Computed values

We ran LAK on r2SCAN geometries on an In atom (bonded to 5 O; 3.50 Å from the defect) at interstitial H (charge -1; as H on metal; nearest metals In at 1.8 Å, Ga at 2.8 Å, In at 3.1 Å, In at 3.1 Å and Zn at 3.2 Å) in amorphous InGaZnO4 of low density (4.75 g/cm³) (remark: such values missed their lab check, which had only other elements; a learned potential made the glass; usually not the lowest form at this charge) and found that its ¹¹⁵In quadrupolar coupling constant C_Q is 256 MHz.